Computed values

[r²SCAN] rhombohedral Ho₂MnOs₃ in R3̄m: ratio of the second-greatest to the greatest of the three principal plasma energies = 1, share of sunlight that a flat surface absorbs = 37 %, transmittance of daylight through a film 200 nm thick = 0.00 %, plasmonic quality −ε1/ε2 at 555 nm = 0.30, reflectance at 555 nm = 63 %, contrast of the reflectance between polarisations at 555 nm = 4 points
[r²SCAN] monoclinic Au₃BiSr₂ in P2₁/m: ratio of the second-greatest to the greatest of the three principal plasma energies = 0.94, share of sunlight that a flat surface absorbs = 50 %, transmittance of daylight through a film 10 nm thick = 29 %, plasmonic quality −ε1/ε2 at 633 nm = 0.00, reflectance at 633 nm = 48 %, contrast of the reflectance between polarisations at 633 nm = 16 points
[r²SCAN] AlBMo MAB phase: ratio of the second-greatest to the greatest of the three principal plasma energies = 0.72, share of sunlight that a flat surface absorbs = 53 %, transmittance of daylight through a film 10 nm thick = 24.4 %, plasmonic quality −ε1/ε2 at 555 nm = 0.00, reflectance at 555 nm = 45 %, contrast of the reflectance between polarisations at 555 nm = 13 points
[r²SCAN] tetragonal Ge₂Mn₂Th in I4/mmm: ratio of the second-greatest to the greatest of the three principal plasma energies = 0.67, share of sunlight that a flat surface absorbs = 49 %, transmittance of daylight through a film 200 nm thick = 0.00 %, plasmonic quality −ε1/ε2 at 555 nm = 0.00, reflectance at 555 nm = 51 %, contrast of the reflectance between polarisations at 555 nm = 8 points
[r²SCAN] orthorhombic Hf₃InO in Cmcm: ratio of the second-greatest to the greatest of the three principal plasma energies = 0.62, share of sunlight that a flat surface absorbs = 46 %, transmittance of daylight through a film 200 nm thick = 0.00 %, plasmonic quality −ε1/ε2 at 555 nm = 0.00, reflectance at 555 nm = 47 %, contrast of the reflectance between polarisations at 555 nm = 7 points
[r²SCAN] tetragonal In₂Mg₂Pd in I4/mmm: ratio of the second-greatest to the greatest of the three principal plasma energies = 1, share of sunlight that a flat surface absorbs = 16 %, transmittance of daylight through a film 10 nm thick = 21 %, plasmonic quality −ε1/ε2 at 633 nm = 1.97, reflectance at 633 nm = 86 %, contrast of the reflectance between polarisations at 633 nm = 2 points
[r²SCAN] Ti4NiBi2 in I4/mcm: ratio of the second-greatest to the greatest of the three principal plasma energies = 1, share of sunlight that a flat surface absorbs = 45 %, transmittance of daylight through a film 200 nm thick = 0.00 %, plasmonic quality −ε1/ε2 at 555 nm = 0.00, reflectance at 555 nm = 51 %, contrast of the reflectance between polarisations at 555 nm = 2 points
[r²SCAN] B2 ScZn in Pm-3m: ratio of the second-greatest to the greatest of the three principal plasma energies = 1, share of sunlight that a flat surface absorbs = 49 %, transmittance of daylight through a film 200 nm thick = 0.00 %, plasmonic quality −ε1/ε2 at 555 nm = 0.00, reflectance at 555 nm = 48 %, contrast of the reflectance between polarisations at 555 nm = 0 points
[r²SCAN] tetragonal SiTi₃ in P4₂/n: ratio of the second-greatest to the greatest of the three principal plasma energies = 0.60, share of sunlight that a flat surface absorbs = 45 %, transmittance of daylight through a film 10 nm thick = 24.2 %, plasmonic quality −ε1/ε2 at 555 nm = 0.00, reflectance at 555 nm = 52 %, contrast of the reflectance between polarisations at 555 nm = 1 points
[r²SCAN] tetragonal HfN₄Ti₄ in I4/m: ratio of the second-greatest to the greatest of the three principal plasma energies = 0.89, share of sunlight that a flat surface absorbs = 36 %, transmittance of daylight through a film 10 nm thick = 24 %, plasmonic quality −ε1/ε2 at 633 nm = 0.33, reflectance at 633 nm = 65 %, contrast of the reflectance between polarisations at 633 nm = 4 points
[r2SCAN+rVV10] trigonal La₃STe₂ in P3̄m1: ratio of the second-greatest to the greatest of the three principal plasma energies = 0.89, share of sunlight that a flat surface absorbs = 51 %, transmittance of daylight through a film 10 nm thick = 73 %, plasmonic quality −ε1/ε2 at 633 nm = 0.05, reflectance at 633 nm = 27 %, contrast of the reflectance between polarisations at 633 nm = 7 points
[r²SCAN] tetragonal HfN₂Nb in P4/mmm: ratio of the second-greatest to the greatest of the three principal plasma energies = 1, share of sunlight that a flat surface absorbs = 15 %, transmittance of daylight through a film 10 nm thick = 44 %, plasmonic quality −ε1/ε2 at 633 nm = 3.14, reflectance at 633 nm = 88 %, contrast of the reflectance between polarisations at 633 nm = 13 points